Q: What does HSE06-D3(BJ)//r2SCAN+rVV10 with a ωB97M-V cluster correction give for the etch step (*O)SiF3 + HF(g) + NH3(g) → *OH + NH3(g) + SiF4(g) (HF breaking the last Si-O back bond, with NH3 as the proton's relay; once the site has reacted with 2 HF) on amorphous SiO2 slab carrying 4.1 F atoms per nm² of surface (at the Si that starts bonded to F at 1.56, F at 1.57, F at 1.57 and O at 1.60 Å, whose 1.60 Å bond breaks, 1.45 nm² cell) (remark: not checked against measurements; a proton is already shared or passed in the adsorbed state; one patch of a glass that a learned potential made; one site of one small amorphous model; the surface is metastable, as it has a lower form)?
A: The E_coads (both molecules before reaction, negative when bound) is -1.34 eV.